First-principles data

1. fluorite-type NiSi2, Re_Ni: RPBE (remark: not checked against measurements) V_rel 4.4 Å³, rate of change of formation energy with (001) in-plane biaxial tensile strain -22 meV/%, dE_f/dε (uniaxial stress ∥ [100], tensile ε > 0) -6 meV/%
2. hexagonal Ti5Si3 [P63/mcm, No. 193], interstitial oxygen (O_i) diffusion, at the highest-energy saddle point for 3D diffusion, O coordinated by 2 Si and 3 Ti: r²SCAN (remark: rough, from a coarse k-mesh) V_rel 7.2 Å³
3. rock-salt TiC [Fm-3m, No. 225], Pt_Ti: PBEsol (remark: not checked against measurements) V_rel 1.1 Å³, rate of change of formation energy with (001) in-plane biaxial tensile strain -29 meV/%, dE_f/dε (uniaxial stress ∥ [100], tensile ε > 0) -12 meV/%
4. monoclinic HfO2 [P21/c], interstitial H, in its lowest form at each charge: DD-r2SCAN (remark: not checked against measurements) relaxation volume at charge +1, Fermi level at the top of the valence band -0.4 Å³, relaxation volume in charge state +1 with the Fermi level at the conduction band minimum 0.8 Å³, change in formation energy per unit tensile biaxial strain in the (001) plane for charge state +1 with the Fermi level at the valence band maximum -34 meV/%, dE_f/dε (uniaxial stress ∥ [100], tensile ε > 0, q = +1, E_F = E_VBM) 30 meV/%
5. beta-Si3N4, Ga_Si, most stable configuration of each charge state: DD-r2SCAN (remark: not checked against measurements) relaxation volume ΔV_rel of the 0 charge state 6.8 Å³
6. cubic NiAl [Pm-3m, No. 221], Br_i, ground-state configuration, Br adjacent to 4 Ni and 4 Al: r²SCAN (remark: rough, from a coarse k-mesh) V_rel 32.1 Å³
7. cassiterite (SnO2), Vac_O-Vac_O associate, most stable configuration of each charge state: DD-r2SCAN (remark: not checked against measurements) relaxation volume at charge +2, Fermi level at the top of the valence band 1.8 Å³, relaxation volume in charge state +2 with the Fermi level at the conduction band minimum 19.0 Å³, change in formation energy per unit tensile biaxial strain in the (001) plane for charge state +2 with the Fermi level at the valence band maximum -147 meV/%, dE_f/dε (uniaxial stress ∥ [100], tensile ε > 0, q = +2, E_F = E_VBM) -29 meV/%
8. α-Ti [P63/mmc, No. 194], Vac_Ti, in the lowest-lying minimum on its diffusion path: PBEsol (remark: this method missed its lab check) V_rel -6.7 Å³